Simulation summary

Task: estimate the DFT (r2SCAN) result for Li5CuS3 (C2/c, monoclinic).
Answer: E_hull 15 meV/atom, cohesion energy 3.57 eV atom⁻¹ and density 2.41 g/cm3